## PdNiGe2 in Pmn21, (100) surface, 8.8 Å film
DFT (r2SCAN) results
surface energy: 1.38 J/m²

## LaIr2As2(100) surface in P4/nmm, thickness t = 8.7 Å
PW91 results
remark: doubtful: it includes the strain energy of another functional's geometry
surface energy: 0.91 J/m²